- unimolecular gas-phase decomposition of CH₃CHF₂ to CHF₂ + CH₃, parent molecule: 1,1-difluoroethane: ωB97M-V//ωB97X-D3(BJ) (remark: not checked against measurements) bond dissociation energy at 0 K 4.14 eV
- baddeleyite-type HfO₂, point defect Ti_Hf, charge -1, spin 1/2, about C1 symmetry, nucleus: Hf with 7 O at 2.05 to 2.26 Å, 3.4 Å from the atom with the most spin: r2SCAN on HSE06 geometries (remark: hardly checked against measurements for such a metal; the isotropic part lacks core polarization) isotropic ¹⁷⁷Hf hyperfine coupling a 7.96 MHz, axial ¹⁷⁷Hf hyperfine coupling b (A∥ = a + 2b) 0.13 MHz